Simulation summary

Task: estimate the r2SCAN meta-GGA result for Ar impurity at the bcc-Mo Σ11(332)[1-10] STGB (substitutional at the most open Mo site, one solute per 0.93 nm²) (remark: this method missed its lab check).
Answer: impurity segregation energy with respect to the substitutional position in bulk Mo (negative = attractive) -1.92 eV

Q: What does r2SCAN meta-GGA give for magnesium at the coincidence-lattice interface of molybdenum (110) with the tantalum-terminated (0001) face of WC-type TaN (on the most loosely packed Mo site, 1.05 nm²/solute, 15:14 matched surface cells, rotated 0.4°, TaN strained by 1.4%/-0.7%) (remark: not checked against measurements; an idealized interface, with no sites tried inside the TaN)?
A: The impurity segregation energy with respect to the substitutional position in bulk Mo (negative = attractive) is 0.16 eV.